At the PET-OMat-S (machine-learned potential) level, Li$_2$Mg$_2$SbBi (P4mm) shows a stiffness matrix element C44 of 8.15 GPa, a VRH Poisson's ratio of 0.305, a longitudinal sound speed in the polycrystalline material of 2.994 km/s, a speed of sound (shear waves, polycrystal) of 1.587 km/s and a θ$_D$ from the mean sound velocity of 180.4 K.
According to PBEsol, Ti$_2$WNi (Fm$\bar{3}$m) has a stiffness matrix element C44 of 83.11 GPa, a VRH Poisson's ratio of 0.308, a longitudinal sound speed in the polycrystalline material of 5.529 km/s, a speed of sound (shear waves, polycrystal) of 2.914 km/s and a θ$_D$ from the mean sound velocity of 400.5 K.
At the PET-OMat-S (machine-learned potential) level, TiZrAg (I4mm) shows a stiffness matrix element C44 of 57.19 GPa, a VRH Poisson's ratio of 0.326, a longitudinal sound speed in the polycrystalline material of 4.636 km/s, a speed of sound (shear waves, polycrystal) of 2.354 km/s and a θ$_D$ from the mean sound velocity of 292.3 K.
At the PET-OMat-S (machine-learned potential) level, Hf4CuN2S (P-6m2) shows a stiffness matrix element C44 of 90.26 GPa, a VRH Poisson's ratio of 0.282, a longitudinal sound speed in the polycrystalline material of 4.724 km/s, a speed of sound (shear waves, polycrystal) of 2.604 km/s and a θ$_D$ from the mean sound velocity of 352.8 K.
According to SevenNet-0 (machine-learned potential), CoNiCuAl$_3$ (P3m1) has a stiffness matrix element C44 of 20.89 GPa, a VRH Poisson's ratio of 0.413, a longitudinal sound speed in the polycrystalline material of 5.656 km/s, a speed of sound (shear waves, polycrystal) of 2.176 km/s and a θ$_D$ from the mean sound velocity of 318.9 K.
According to PET-OMat-S (machine-learned potential), Zr$_3$In$_2$Al (P4/mmm) has a stiffness matrix element C44 of 74.92 GPa, a VRH Poisson's ratio of 0.290, a longitudinal sound speed in the polycrystalline material of 4.749 km/s, a speed of sound (shear waves, polycrystal) of 2.583 km/s and a θ$_D$ from the mean sound velocity of 309.8 K.
According to PET-OMat-S+D3(BJ) (machine-learned potential), MgHgZn$_2$Se$_4$ (I$\bar{4}$2m) has a stiffness matrix element C44 of 26.93 GPa, a VRH Poisson's ratio of 0.340, a longitudinal sound speed in the polycrystalline material of 3.805 km/s, a speed of sound (shear waves, polycrystal) of 1.872 km/s and a θ$_D$ from the mean sound velocity of 214.0 K.
At the SevenNet-l3i5 (machine-learned potential) level, MgZn$_5$Se$_4$Te$_2$ (P31m) shows a stiffness matrix element C44 of 14.93 GPa, a VRH Poisson's ratio of 0.339, a longitudinal sound speed in the polycrystalline material of 3.890 km/s, a speed of sound (shear waves, polycrystal) of 1.922 km/s and a θ$_D$ from the mean sound velocity of 216.1 K.
At the SOGGA level, InGa3P2Sb2 (R3m) shows a stiffness matrix element C44 of 25.73 GPa, a VRH Poisson's ratio of 0.278, a H$_V$ (empirical estimate) of 4.788 GPa, a longitudinal sound speed in the polycrystalline material of 4.462 km/s, a speed of sound (shear waves, polycrystal) of 2.473 km/s and a θ$_D$ from the mean sound velocity of 279.8 K.
At the PET-OMAD-S (machine-learned potential) level, YAgS$_2$ (P3m1) shows a stiffness matrix element C44 of 13.41 GPa, a VRH Poisson's ratio of 0.360, a longitudinal sound speed in the polycrystalline material of 4.487 km/s, a speed of sound (shear waves, polycrystal) of 2.096 km/s and a θ$_D$ from the mean sound velocity of 249.7 K.
At the PET-OMAD-S (machine-learned potential) level, BaAgP (P6$_3$/mmc) shows a stiffness matrix element C44 of 29.13 GPa, a VRH Poisson's ratio of 0.254, a longitudinal sound speed in the polycrystalline material of 3.967 km/s, a speed of sound (shear waves, polycrystal) of 2.280 km/s and a θ$_D$ from the mean sound velocity of 257.1 K.
According to MACE-MPA-0 (machine-learned potential), Mo2RuNi (P4/mmm) has a stiffness matrix element C44 of 121.8 GPa, a VRH Poisson's ratio of 0.332, a longitudinal sound speed in the polycrystalline material of 6.218 km/s, a speed of sound (shear waves, polycrystal) of 3.117 km/s and a θ$_D$ from the mean sound velocity of 431.9 K.
At the SevenNet-0 (machine-learned potential) level, LaIrAl (P-62m) shows a stiffness matrix element C44 of 23.28 GPa, a VRH Poisson's ratio of 0.409, a longitudinal sound speed in the polycrystalline material of 3.799 km/s, a speed of sound (shear waves, polycrystal) of 1.493 km/s and a θ$_D$ from the mean sound velocity of 182.2 K.
According to PET-OMAD-S (machine-learned potential), SrSc3Zn2 (P4/mmm) has a stiffness matrix element C44 of 29.03 GPa, a VRH Poisson's ratio of 0.251, a longitudinal sound speed in the polycrystalline material of 4.358 km/s, a speed of sound (shear waves, polycrystal) of 2.514 km/s and a θ$_D$ from the mean sound velocity of 291.8 K.
At the PET-OMat-S (machine-learned potential) level, Mn$_4$Pd$_3$Pt (P4/mmm) (remark: not the ground state) shows a stiffness matrix element C44 of 80.80 GPa, a VRH Poisson's ratio of 0.339, a longitudinal sound speed in the polycrystalline material of 4.199 km/s, a speed of sound (shear waves, polycrystal) of 2.072 km/s and a θ$_D$ from the mean sound velocity of 279.9 K.
According to PET-OMat-S (machine-learned potential), Zr$_2$FeIn (P4/mmm) has a stiffness matrix element C44 of 13.07 GPa and a VRH Poisson's ratio of 0.383.
At the PET-OMat-S (machine-learned potential) level, Nb3W2Al (P4/mmm) shows a stiffness matrix element C44 of 56.00 GPa, a VRH Poisson's ratio of 0.346, a longitudinal sound speed in the polycrystalline material of 5.020 km/s, a speed of sound (shear waves, polycrystal) of 2.436 km/s and a θ$_D$ from the mean sound velocity of 316.0 K.
According to SevenNet-0 (machine-learned potential), Ni$_4$NbV$_3$ (I4/mmm) has a stiffness matrix element C44 of 72.93 GPa, a VRH Poisson's ratio of 0.396, a longitudinal sound speed in the polycrystalline material of 5.649 km/s, a speed of sound (shear waves, polycrystal) of 2.340 km/s and a θ$_D$ from the mean sound velocity of 338.4 K.
According to PET-OMAD-S+D3(BJ) (machine-learned potential), In$_2$AlP$_2$As (I$\bar{4}$m2) has a stiffness matrix element C44 of 40.75 GPa, a VRH Poisson's ratio of 0.313, a H$_V$ (empirical estimate) of 4.633 GPa, a longitudinal sound speed in the polycrystalline material of 4.961 km/s, a speed of sound (shear waves, polycrystal) of 2.588 km/s and a θ$_D$ from the mean sound velocity of 299.8 K.
At the PET-OMAD-S (machine-learned potential) level, AgCuZnSiTe$_4$ (I$\bar{4}$) shows a stiffness matrix element C44 of 27.76 GPa, a VRH Poisson's ratio of 0.331, a longitudinal sound speed in the polycrystalline material of 3.663 km/s, a speed of sound (shear waves, polycrystal) of 1.843 km/s and a θ$_D$ from the mean sound velocity of 203.4 K.
According to PET-MAD-S 1.6 (machine-learned potential), AuAlS$_2$ (R$\bar{3}$m) has a stiffness matrix element C44 of 11.71 GPa and a VRH Poisson's ratio of 0.336.
According to PET-OMAD-S (machine-learned potential), Ti2ZrAl5 (I4/mmm) has a stiffness matrix element C44 of 96.36 GPa, a VRH Poisson's ratio of 0.212, a longitudinal sound speed in the polycrystalline material of 7.035 km/s, a speed of sound (shear waves, polycrystal) of 4.252 km/s and a θ$_D$ from the mean sound velocity of 551.1 K.
According to PBEsol, Rb$_3$Na$_3$As$_2$ (R$\bar{3}$m) has a stiffness matrix element C44 of 7.03 GPa, a maximum zone-centre phonon frequency ω$_{max}$ of the modelled cell of 272.2 cm^-1, a VRH Poisson's ratio of 0.318, a longitudinal sound speed in the polycrystalline material of 2.669 km/s, a speed of sound (shear waves, polycrystal) of 1.377 km/s and a θ$_D$ from the mean sound velocity of 138.5 K.
At the PET-OMAD-S (machine-learned potential) level, K$_2$AlH$_5$ (P4/mmm) shows a stiffness matrix element C44 of 16.44 GPa, a VRH Poisson's ratio of 0.190, a longitudinal sound speed in the polycrystalline material of 5.097 km/s, a speed of sound (shear waves, polycrystal) of 3.153 km/s and a θ$_D$ from the mean sound velocity of 418.9 K.
At the PET-OMat-S (machine-learned potential) level, Y$_2$IrPdC (P4/mmm) shows a stiffness matrix element C44 of 30.14 GPa, a VRH Poisson's ratio of 0.299, a longitudinal sound speed in the polycrystalline material of 4.758 km/s, a speed of sound (shear waves, polycrystal) of 2.546 km/s and a θ$_D$ from the mean sound velocity of 316.9 K.
According to PET-OMat-S+D3(BJ) (machine-learned potential), Ga$_5$Al$_3$TeSe$_7$ (P3m1) has a stiffness matrix element C44 of 7.40 GPa and a VRH Poisson's ratio of 0.268.
At the AM05 level, CaHgSe$_2$ (R$\bar{3}$m) (remark: doubtful: the cell is unstable against strain in DFT) shows a stiffness matrix element C44 of 17.58 GPa, a VRH Poisson's ratio of 0.347, a longitudinal sound speed in the polycrystalline material of 3.641 km/s, a speed of sound (shear waves, polycrystal) of 1.761 km/s and a θ$_D$ from the mean sound velocity of 202.6 K.
In experiments on Ca (Fm-3m), the transverse speed of sound is 2.49 km/s. In experiments on Ca (fcc, Fm-3m), the Poisson's ratio is 0.31 (polycrystal). In experiments on Ca (phase not stated), the Debye temperature is 226 K (22 to 62 K, calorimetric, fit over the temperature range). In experiments on Ca (α (Cu type, fcc), Fm-3m), the longitudinal speed of sound is 4180 m/s. According to PET-OMAD-S (machine-learned potential), hcp calcium (P6$_3$/mmc) has a stiffness matrix element C44 of 7.43 GPa, a maximum zone-centre phonon frequency ω$_{max}$ of the modelled cell of 155.2 cm^-1, a VRH Poisson's ratio of 0.306, a longitudinal sound speed in the polycrystalline material of 4.170 km/s, a speed of sound (shear waves, polycrystal) of 2.204 km/s and a θ$_D$ from the mean sound velocity of 213.3 K.
According to PBEsol, KCe$_2$FeO$_6$ (R$\bar{3}$) has a stiffness matrix element C44 of 20.03 GPa, a VRH Poisson's ratio of 0.283, a longitudinal sound speed in the polycrystalline material of 4.588 km/s, a speed of sound (shear waves, polycrystal) of 2.522 km/s and a θ$_D$ from the mean sound velocity of 337.9 K.
At the r²SCAN level, Ba2Cu2CoO2Se2 (I4/mmm) (remark: doubtful) shows a stiffness matrix element C44 of 19.54 GPa, a VRH Poisson's ratio of 0.363, a longitudinal sound speed in the polycrystalline material of 3.915 km/s, a speed of sound (shear waves, polycrystal) of 1.817 km/s and a θ$_D$ from the mean sound velocity of 230.7 K.
According to SevenNet-0 (machine-learned potential), TiPdCuAu (I$\bar{4}$m2) has a stiffness matrix element C44 of 37.58 GPa, a VRH Poisson's ratio of 0.423, a longitudinal sound speed in the polycrystalline material of 4.309 km/s, a speed of sound (shear waves, polycrystal) of 1.574 km/s and a θ$_D$ from the mean sound velocity of 214.5 K.
At the PET-OMAD-S (machine-learned potential) level, ZrPtGe (P63mc) shows a stiffness matrix element C44 of 73.32 GPa, a VRH Poisson's ratio of 0.325, a longitudinal sound speed in the polycrystalline material of 4.459 km/s, a speed of sound (shear waves, polycrystal) of 2.268 km/s and a θ$_D$ from the mean sound velocity of 291.4 K.